We ran MACE-MPA-0 (machine-learned potential) on the (11-20) surface of SnP in P-3m1 (6.2 Å film) and found that its γ_surf is 0.38 J m-2.